{"formula": "methylated amorphous SiO2 with 2.8 Si-CH3/nm² and 1.4 OH/nm² (model of SiOCH)", "case": "reaction C3H9Si* + HNMe2 → C5H15NSi + H* (HNMe2 = dimethylamine) at a full inhibitor layer of (dimethylamino)trimethylsilane (bound by SiMe3(NMe2) + H* → SiC3H9* + C2H7N; 0.7 per nm²), 1.45 nm² surface unit cell", "xc": "r2SCAN+rVV10", "remark": "one patch of a glass that a learned potential made; the slab may have a lower form", "Bader charge on the reacting O atom in the transition state [e]": -1.60, "Bader charge on the reacting Si atom in the transition state [e]": 2.97, "Bader charge on the reacting N atom in the transition state [e]": -1.36, "Bader charge on the reacting H atom in the transition state [e]": 0.52}
{"formula": "amorphous HfO2 with 6.7 OH per nm²", "case": "reaction C6H5FN* + H* → FC6H4NH2 at a full inhibitor layer of FC6H4NH2 (bound by FC6H4NH2 + OH* → C6H5NF* + H2O; 3.3 per nm²), 1.19 nm² cell", "xc": "r2SCAN+rVV10", "remark": "one patch of a glass that a learned potential made", "Bader charge on the reacting O atom in the transition state [e]": -1.31, "Bader charge on the reacting H atom in the transition state [e]": 0.56, "Bader charge on the reacting N atom in the transition state [e]": -1.30, "Bader charge on the reacting C atom in the transition state [e]": 0.31}